According to r²SCAN, trigonal MoInO (space group P-3m1, No. 164) has a mean atomic volume of 16.1 Å³ per atom.
According to r2SCAN+U, orthorhombic VAlBeO$_4$ (space group Pnma, No. 62) has a volumetric mass density of 4.05 g/cm³ and an E$_{compound}$ − E$_{competing}$ phases of -4 meV/atom.